{"compound": "H-transfer step from adsorbed CHCHCHCHCCH2C to the Ir(100) surface, CHCHCHCHCCH2C* → CHCCHCHCCH2C* + H*", "method": "harmonic transition-state theory on optB88-vdW//rev-vdW-DF2", "remark": "the same calculation in rev-vdW-DF2 missed its lab check on barriers", "log10 of the forward rate constant in s⁻¹ at 200 °C": 11.7, "log10 of the forward rate constant in s⁻¹ at 300 °C": 11.9, "log10 of the forward rate constant in s⁻¹ at 400 °C": 12.1, "log10 of the backward rate constant in site⁻¹ s⁻¹ at 300 °C and unit coverages": 5.6}
{"compound": "reaction Rh(MeCp)(chd)* + H* → Rh(chd)* + MeCpH* on Rh(111) precovered with 10.2 H per nm²", "system": "1.57 nm² cell, MeCpH: 1-methylcyclopentadiene, chd: 1,3-cyclohexadiene", "method": "harmonic transition-state theory on RPBE//rev-vdW-DF2", "remark": "the path may rise further; the barrier may be too low, as DFT didn't follow the whole path; only an estimate, as no saddle converged; may be too fast, as any rise to the separated fragments isn't counted", "base-10 logarithm of the per-site forward rate constant in s⁻¹ at 200 °C and unit coverages": 5.4, "base-10 logarithm of the per-site forward rate constant in s⁻¹ at 300 °C and unit coverages": 6.6, "base-10 logarithm of the per-site forward rate constant in s⁻¹ at 400 °C and unit coverages": 7.5}
{"compound": "reaction MoCp(CO)2(NO)* + O* → MoCp(CO)(NO)* + CO2* on Mo(111)", "method": "harmonic transition-state theory on RPBE//rev-vdW-DF2", "remark": "an adsorbate's ring lies on the surface, and has nearly left its metal; a much lower path may exist; the path's real top is probably higher; only an estimate, as no saddle converged", "base-10 logarithm of the per-site forward rate constant in s⁻¹ at 200 °C and unit coverages": -16.0, "base-10 logarithm of the per-site forward rate constant in s⁻¹ at 300 °C and unit coverages": -11.0, "base-10 logarithm of the per-site forward rate constant in s⁻¹ at 400 °C and unit coverages": -7.5}
{"compound": "reaction of Ti(CH3)Cl3* with H* to form Ti(CH3)Cl2* and HCl* on Si-terminated C49-TiSi2(021) (cell with a < c < b)", "method": "harmonic transition-state theory on rev-vdW-DF2", "remark": "this method missed its lab check on barriers; an adsorbed state has a lower form, perhaps behind a barrier; only an estimate, as no saddle converged", "base-10 logarithm of the per-site forward rate constant in s⁻¹ at 200 °C and unit coverages": 3.6, "base-10 logarithm of the per-site forward rate constant in s⁻¹ at 300 °C and unit coverages": 5.2, "base-10 logarithm of the per-site forward rate constant in s⁻¹ at 400 °C and unit coverages": 6.3}
{"compound": "conversion of adsorbed CH3CH2I to adsorbed C2H5 plus adsorbed iodine on Ru(0001) covered beforehand by 1.3 DMBD per nm²", "system": "1.59 nm² cell, dmbd: 2,3-dimethylbutadiene", "method": "harmonic transition-state theory on RPBE//rev-vdW-DF2", "remark": "further bonds break past the saddle", "log10 of the forward rate constant in s⁻¹ at 200 °C": 11.2, "log10 of the forward rate constant in s⁻¹ at 300 °C": 11.5, "log10 of the forward rate constant in s⁻¹ at 400 °C": 11.7, "log10 of the backward rate constant in site⁻¹ s⁻¹ at 300 °C and unit coverages": 1.6}
{"compound": "the reaction CH3N(CH3)CH2CHNCH2* → CH3N(CH3)CH2CHNCH* + H* on Al-terminated NiAl(100)", "method": "harmonic transition-state theory on RPBE//rev-vdW-DF2", "log10 of the forward rate constant in s⁻¹ at 200 °C": 8.8, "log10 of the forward rate constant in s⁻¹ at 300 °C": 9.5, "log10 of the forward rate constant in s⁻¹ at 400 °C": 10.0, "log10 of the backward rate constant in site⁻¹ s⁻¹ at 300 °C and unit coverages": 8.2}
{"compound": "the reaction AlH(CH3)2I* → AlH(CH3)2* + I* on Al/Cu-terminated θ-CuAl2(101)", "method": "harmonic transition-state theory on r²SCAN+rVV10//rev-vdW-DF2", "remark": "the same calculation in rev-vdW-DF2 missed its lab check on barriers; a bond is so stretched that an adsorbate may be little more than its pieces; the barrier may be far too high, as the path may not begin at the reactant's lowest pose", "log10 of the forward rate constant in s⁻¹ at 200 °C": 6.6, "log10 of the forward rate constant in s⁻¹ at 300 °C": 7.7, "log10 of the forward rate constant in s⁻¹ at 400 °C": 8.4}
{"compound": "reaction Ru(Me-amd)2(CO)2* → Ru(Me-amd)2(CO)* + CO* on Al-terminated RuAl(100) precovered with 13.6 H per nm²", "system": "1.61 nm² cell, Me-amd: N,N'-dimethylacetamidinate", "method": "harmonic transition-state theory on rev-vdW-DF2", "remark": "this method missed its lab check on clean surfaces' barriers; the barrier may be far too high, as the path may not begin at the reactant's lowest pose; the saddle is mainly another motion than the bond's breaking; may be too fast, as any rise to the separated fragments isn't counted", "log10 of the forward rate constant in s⁻¹ at 200 °C": -2.7, "log10 of the forward rate constant in s⁻¹ at 300 °C": 0.0, "log10 of the forward rate constant in s⁻¹ at 400 °C": 1.9, "base-10 logarithm of the reaction probability per incident gas molecule at 300 °C, if not blocked by the layer": 0.0}